| compound | symmetry | system | theory | remark | result |
|---|---|---|---|---|---|
| tetragonal TiAu4 | I4/m | - | HISS | - | density of states within about 0.2 eV of the Fermi energy 0.306 states/eV per atom |
| tetragonal NiPtAl2 | P4/mmm | -1.6% [001] uniaxial strain | DFT-PBEsol | - | density of states within about 0.2 eV of the Fermi energy 0.401 states/eV per atom; Fermi-surface average of vF 6.882 10⁵ m/s |
| monoclinic TiRhCu | C2/c | - | hybrid DFT (HSE06) | - | density of states within about 0.2 eV of the Fermi energy 0.301 states/eV per atom |
| tetragonal CaIrGa3 | I4mm | in the CaIrSn3 lattice | DFT (LDA) | doubtful: a control may not isolate what it is meant to, or may not be quite as described | density of states within about 0.2 eV of the Fermi energy 0.527 states/eV per atom |
| TiNbZn | Imm2 | - | r2SCAN+SOC | - | density of states within about 0.2 eV of the Fermi energy 0.609 states/eV per atom; Fermi-surface average of vF 3.666 10⁵ m/s |
| YSc5Al4 | P4/mmm | - | r2SCAN+D3(BJ)-ATM | doubtful: the average over energy may be far from the value at the Fermi level itself, and can even change the other way | density of states within about 0.2 eV of the Fermi energy 0.661 states/eV per atom |
| 1T-vanadium ditelluride | - | under biaxial strain of -3% in the (0001) plane | MS0 | - | density of states within about 0.2 eV of the Fermi energy 0.455 states/eV per atom; Fermi-surface average of vF 3.153 10⁵ m/s; spin polarization near the Fermi level 60.88 %; largest atomic spin magnetic moment 1.548 μB |
| tetragonal NbIrCo2 | P4/mmm | - | DFT-PBEsol | - | density of states within about 0.2 eV of the Fermi energy 0.806 states/eV per atom; Fermi-surface average of vF 3.253 10⁵ m/s; Hill shear modulus 161.7 GPa; Young's modulus (Voigt–Reuss–Hill average) 408.6 GPa; single-crystal elastic constant C11 447.9 GPa; single-crystal elastic constant C12 237.4 GPa |